Computed values

| Crystal | Symmetry | Theory | Result |
|---|---|---|---|
| Ir₁₂Ni₃Ru | Immm | PET-OMat-S (machine-learned potential) | bulk modulus K 305 GPa |
| TiAu₈ | I4/mmm | PBEsol | N(E) within ~0.4 eV of EF 0.693 states/eV per atom |